DFT results

When Y$_2$Ag$_4$GaSi$_3$ (Amm2, No. 38) is calculated with MACE-MPA-0 (machine-learned potential), the shear sound speed (polycrystalline) is 2.553 km s⁻¹ and the Debye temperature from elastic wave velocities is 317.4 K.